With r²SCAN, we obtain for EuPb$_{3}$ (space group Pm$\bar{3}$m, No. 221) a rigidity modulus of 23.3 GPa and a modulus of elasticity of 59 GPa.
Calculations on CdNi$_{2}$F$_{6}$ (space group P4$_{2}$/mnm, No. 136) with r2SCAN+U yield a rigidity modulus of 30 GPa and a modulus of elasticity of 81 GPa.
Calculations on LuIr$_{2}$B$_{2}$ (space group Fddd, No. 70) with r²SCAN yield a rigidity modulus of 60 GPa and a modulus of elasticity of 165 GPa.
Calculations on YbNiSi (space group Pnma, No. 62) with r²SCAN yield a rigidity modulus of 50.2 GPa and a modulus of elasticity of 130 GPa.
With r²SCAN, we obtain for Sr$_{2}$Be$_{3}$O$_{5}$ (space group P321, No. 150) a rigidity modulus of 67 GPa and a modulus of elasticity of 169 GPa.
Calculations on TlLu$_{2}$CuS$_{4}$ (space group Cmcm, No. 63) with r2SCAN+rVV10 yield a rigidity modulus of 36 GPa and a modulus of elasticity of 91 GPa.
Calculations on NaLaSe2 (space group R-3m) with r²SCAN yield a rigidity modulus of 22.1 GPa and a modulus of elasticity of 55 GPa.
Calculations on KNaS (space group P4/nmm, No. 129) with r²SCAN yield a rigidity modulus of 14.4 GPa and a modulus of elasticity of 36 GPa.
With PBE, we obtain for HfReBN (space group Cmcm, No. 63) a rigidity modulus of 146 GPa and a modulus of elasticity of 376 GPa.
With r²SCAN, we obtain for Li3Sc3C2Cl4 (space group P-3m1) a rigidity modulus of 47.4 GPa and a modulus of elasticity of 116 GPa.
Calculations on Lu$_{2}$S$_{3}$ (space group Fddd, No. 70) with PBE yield a rigidity modulus of 34 GPa and a modulus of elasticity of 84 GPa.
With PBE, we obtain for Au$_{4}$Al (space group I4/m, No. 87) a rigidity modulus of 18 GPa and a modulus of elasticity of 51 GPa.
Calculations on CrPtSb (space group F-43m) with r²SCAN yield a rigidity modulus of 34 GPa and a modulus of elasticity of 93 GPa.
With r²SCAN, we obtain for NaLiB2O4 (space group P21) a rigidity modulus of 28 GPa and a modulus of elasticity of 68 GPa.
Calculations on GdCo$_{3}$B$_{2}$ (space group P6/mmm, No. 191) with r²SCAN yield a rigidity modulus of 133.2 GPa and a modulus of elasticity of 328 GPa.
Calculations on DyCrB4 (space group Pbam) with r2SCAN+rVV10 yield a rigidity modulus of 218 GPa and a modulus of elasticity of 486 GPa.